Co(0001) (clean) vs. a-SiO₂ (4.1 OH nm⁻²), initial uptake of tricarbonyl(trimethylenemethane)ruthenium after the inhibitor aniline (100 Pa; a full layer wherever it stays), precursor at 10 Pa by transition-state theory on rev-vdW-DF2//r2SCAN+rVV10 (no better than guessing on published processes) (remark: this method missed its lab check on sticking probabilities; first steps on ideal surfaces, not a film's selectivity; one patch of a glass that a learned potential made; the limits are for a further step that takes 1 s or no time; the reference surface relaxed to a lower form; the slab has a lower form; this approach missed its lab check on selectivity; uptake on Co(0001) is rough) => log10 uptake-rate ratio, Co(0001) over SiO₂, at 250 °C (lower bound) -0.7, log10 uptake-rate ratio, Co(0001) over SiO₂, at 350 °C (lower bound) -0.5, maximum log10 ratio of uptake rates, Co(0001) over SiO₂, at 250 °C (upper bound) 1.7, maximum log10 ratio of uptake rates, Co(0001) over SiO₂, at 350 °C (upper bound) 3.5